First-principles data

Formula	System	Functional	Remark	Result
the gas-phase reaction SiH3(nBu) → SiH4 + C4H8	C4H8: 1-butene	ωB97M(2)//PBE0-D3(BJ)	not checked against measurements	molar enthalpy of reaction, Δ_rH_m, at 298 K 115.3 kJ/mol
gas-phase reaction SiBr(CH3)3 → Si(CH3)3 + Br	-	ωB97M(2)//PBE0-D3(BJ)	not checked against measurements	298 K enthalpy of reaction 425.1 kJ/mol
gas-phase reaction Ge(vinyl)Cl3 → GeHCl3 + C2H2	-	CCSD(T)//PBE0-D3(BJ)	not checked against measurements	molar enthalpy of reaction, Δ_rH_m, at 298 K 176.5 kJ/mol
gas-phase reaction Al(CH2CHCH2)I2 → AlHI2 + CH2CCH2	-	optB88-vdW//PBE0-D3(BJ)	not checked against measurements	298 K enthalpy of reaction 151.6 kJ/mol